DFT results

[DFT-PBEsol] Mo2CrN3 in R32: DOS near E_F (about ±0.4 eV) = 0.627 states/eV per atom, ΔE vs. R-3 order = 6.791 meV atom⁻¹
[DFT-r2SCAN] RuCo3Si8 in R-3m, at 8 GPa: DOS near E_F (about ±0.4 eV) = 0.304 states/eV per atom
[DFT-r2SCAN] NbVWS8 in Cm, at 3 GPa: DOS near E_F (about ±0.4 eV) = 0.271 states/eV per atom
[DFT (LDA)] Ta3W2Cr3N4 in P4mm, at 6 GPa: DOS near E_F (about ±0.4 eV) = 0.380 states/eV per atom